According to r2SCAN, Ba₄InNbO₈ (Cmmm, No. 65) has a hole effective mass along the a axis of 1.7 m_0, a c-axis hole mass mh,c of 2.5 m_0 and a hole mass along the b-axis of 3.2 m_0.

At the r2SCAN level, LaGa(PO₄)₂ (P3̄, No. 147) shows a basal-plane hole effective mass of 2.5 m_0 and a c-axis hole mass mh,c of 2.3 m_0.

According to r2SCAN+U, SrV(PO4)2 (P-1) has a hole effective mass along a direction 4° from [110] of 3.7 m_0, a hole effective mass along a direction 21° from [11̄0] of 10 m_0 and a valence-band hole effective mass at an angle of 18° to the reciprocal axis c* of 23 m_0.

At the r2SCAN level, Ba7Sr5W4N16 (P21) shows a valence-band hole effective mass at an angle of 5° to the reciprocal axis a* of 4.0 m_0, a valence-band hole effective mass at an angle of 5° to c of 9.8 m_0 and a hole mass along the b-axis of 12 m_0.

At the r2SCAN+rVV10 level, C16H6O8Pb2 (C2/m) shows a valence-band hole effective mass at an angle of 2° to the reciprocal axis c* of 0.54 m_0 and a m* of holes at 2° from the a-axis of 4.7 m_0.

According to r2SCAN+rVV10, RbTbSnBr6 (P312) has a basal-plane hole effective mass of 4.8 m_0 and a c-axis hole mass mh,c of 5.1 m_0.

According to r2SCAN+rVV10, C₁₁H₁₁N₅O₄ (P1̄, No. 2) has a m* of holes at 2° from the a-axis of 1.3 m_0 and a valence-band hole effective mass at an angle of 7° to the reciprocal axis c* of 20 m_0.

According to r2SCAN, Li₃Nd₂PmSe₆ (C2/m, No. 12) has a hole effective mass perpendicular to the ab plane of 0.34 m_0, a hole effective mass along the a axis of 1.9 m_0 and a hole mass along the b-axis of 1.9 m_0.